Simulation summary

Compound	Symmetry	Theory	Magnetisation μ0M in r2SCAN [T]
Fe3B2	P4/mbm	DFT (r2SCAN)	1.89
AlTi4Se4S4	F-43m	DFT (r2SCAN)	0.00
FeGa	R$\bar{3}$m, rhombohedral	DFT (r2SCAN)	1.04